First-principles data

formula	symmetry	system	method	remark	net spin moment [Bohr magnetons per atom]	measured
V5Cu4Ga4	I4/m	-	GGA-PBE	-	0.0	-
Gd5Cu2In3	Cmcm	-	PBE+U	-	3.8	-
orthorhombic MnS2	#58	ε_[100] = -1.5%, uniaxial	GGA-PBE	-	0.0	-
rhombohedral FeScBi2O6	#146	-	r²SCAN	-	0.5	-
ZrMn6GaSn5	P-6m2	-	GGA-PBE	-	1.0	-
monoclinic Cr3Fe2Ba5O14	#8	-	r²SCAN	-	0.2	-
orthorhombic NiTl2MgF7	#74	-	r²SCAN	-	0.0	-
hexagonal CoRh	#187	biaxial ε_∥ = +1%, (11-20) plane	rVV10	-	1.3	-
rhombohedral CrYO3	#167	biaxial ε_∥ = -1.5%, (0001) plane	B3LYP	-	0.0	-
orthorhombic NbTa2VS8	#47	-	PBE+U	-	0.2	-
Nb3Mo3CoAg	R3	+1.5% biaxial strain in the (0001) plane, other dimensions held	GGA-PBE	-	0.2	-
tetragonal Pt3CoFe4	#139	biaxial ε_∥ = -1.2%, (001) plane	r²SCAN	-	1.9	-
monoclinic NiPtCo2Fe4	#12	biaxial ε_∥ = +1%, (001) plane	GGA-PBE	-	1.9	-
Co10NiIr	P3m1	-	r²SCAN	-	1.6	-
trigonal Ni4PtCo5	#156	-	r²SCAN+rVV10	-	1.2	-
Fe2PtPd2Ni3	Pmm2	on the lattice of Fe2CoPd2Ni3	LDA	-	1.1	-
DyPtBi	F-43m	-1% biaxial strain in the (001) plane	GGA-PBE	doubtful: the cells may be in different spin or electronic states, so their differences needn't come from the stated change	1.6	-
cubic VMg4N4	#215	biaxial ε_∥ = +2.4%, (110) plane	LAK	-	0.1	-
monoclinic SnVS4	#10	ε_[001] = +1.6%, uniaxial	PBE+D3(BJ)	-	0.1	-
monoclinic FeNi	#12	-	GGA-PBE	-	1.6	Fe0.5Ni0.5 (alloy, Fm-3m): saturation moment per atom 1.56 μB (single crystal, 300 K, disordered, volume magnetization)
Cs2FeGaS4	C2	-1.5% biaxial strain in the (001) plane	r²SCAN	-	0.0	-
orthorhombic CoSrOSe	#63	at the lattice parameters of BaCoOSe	GGA-PBEsol	-	0.7	-
trigonal NiFeO2	#156	biaxial ε_∥ = -3.6%, (0001) plane	GGA-PBE	doubtful	1.2	-
monoclinic FeMn2P2O8	#14	-	r²SCAN	-	0.0	-